{"compound": "Sr2Ca2La4In7Sn", "space_group": "Cm", "system": "middle pair", "method": "r2SCAN", "shortest distance between the two Sn atoms [Å]": 5.491}
{"compound": "Sn2Bi10Se9O12", "space_group": "P1", "system": "near configuration", "method": "r2SCAN", "shortest distance between the two Sn atoms [Å]": 3.603}
{"compound": "W9Sn2Pt16", "space_group": "C2", "system": "distant dopant pair", "method": "r2SCAN", "shortest distance between the two Sn atoms [Å]": 4.794}
{"compound": "La7Pt28Al19Sn2", "space_group": "P1", "system": "close pair", "method": "r2SCAN", "shortest distance between the two Sn atoms [Å]": 3.336}